Calculated properties

unsupported 5-cation-layer HfO2 (111) slab cleaved from the centrosymmetric orthorhombic Pbcn phase, indexed on a 4.9 × 5.7 × 5.2 Å cell, with 4 H2O taken up on each face per 48 Å² cell
functional: one-shot HSE06 on r2SCAN+rVV10 orbitals and geometries
remark: the same calculation in r2SCAN+rVV10 missed its lab check
surface energy γ (mean of both faces, relative to the crystal and free H2O at 0 K): -0.24 J m⁻²
ΔE_ads per H2O vs. the bare slab (exothermic if negative): -1.196 eV

free-standing rs-MgO(100) (bulk space group Fm-3m, thickness of 6 cation layers), bare
functional: LDA on r2SCAN+rVV10 geometries
remark: not checked against measurements
surface energy γ (mean of both faces): 1.20 J m⁻²
energy relative to the bulk rock salt (Fm-3m) phase: 218.0 meV per cation
size of the vacuum-level shift from one face to the other: 0.01 eV

substrate-free ZrO2 film 6 cation layers thick, cut parallel to the (100) plane of the antipolar Pbca crystal, indexed on a 10.1 × 5.3 × 5.1 Å cell, at -3% biaxial strain, bare
functional: r2SCAN+rVV10
remark: not checked against measurements
surface energy γ (mean of both faces, relative to the equally strained crystal): 2.19 J m⁻²
total energy referenced to the zero-strain bulk monoclinic phase (space group P21/c): 673.3 meV per cation
excess energy of the equally strained parent bulk over the zero-strain bulk monoclinic polymorph (P21/c): 100.7 meV per cation
size of the vacuum-level shift from one face to the other: 0.01 eV

a free-standing (001) film of 6 cation layers cut from brookite (Pbca) TiO2, indexed on a 9.2 × 5.4 × 5.1 Å cell, bare
functional: PBEsol on r2SCAN+rVV10 geometries
remark: not checked against measurements
surface energy γ (mean of both faces): 1.03 J m⁻²
size of the vacuum-level shift from one face to the other: 0.00 eV

freestanding (111)-oriented monoclinic Hf0.5Zr0.5O2 (P21/c) thin film with a thickness of 5 cation layers, Hf and Zr in alternate planes, with 1 H2O taken up on each face per 49 Å² cell
functional: r2SCAN+rVV10
remark: this method missed its lab check
surface energy γ (mean of both faces, relative to the crystal and free H2O at 0 K): 1.05 J m⁻²
ΔE_ads per H2O vs. the bare slab (exothermic if negative): -1.807 eV

a free-standing (100) film of 12 cation layers cut from rock salt (Fm-3m) GaN, bare
functional: PBEsol on r2SCAN+rVV10 geometries
remark: not checked against measurements
surface energy γ (mean of both faces): 1.05 J m⁻²
E_rel (ref. bulk WZ, P63mc): 970.1 meV per cation
energy of the crystal that it was cut from relative to the bulk wurtzite (P63mc) phase: 873.2 meV per cation
size of the vacuum-level shift from one face to the other: 0.00 eV

unsupported (10-10) slab of corundum-type α-Al2O3 (space group R-3c) containing 12 cation layers, indexed on a 4.8 × 4.8 × 13.0 Å cell, with 3 H2O taken up on each face per 62 Å² cell
functional: r2SCAN on r2SCAN+rVV10 geometries
remark: the same calculation in r2SCAN+rVV10 missed its lab check
surface energy γ (mean of both faces, relative to the crystal and free H2O at 0 K): 0.81 J m⁻²
ΔE_ads per H2O vs. the bare slab (exothermic if negative): -2.035 eV

a free-standing (001) film of 6 cation layers cut from β (C2/m) Ga2O3, indexed on a 12.2 × 3.0 × 5.8 Å cell, 2×1 cell, with 1 H2O taken up on each face per 37 Å² cell
functional: r2SCAN+rVV10
remark: this method missed its lab check
surface energy γ (mean of both faces, relative to the crystal and free H2O at 0 K): 0.77 J m⁻²
ΔE_ads per H2O vs. the bare slab (exothermic if negative): -2.566 eV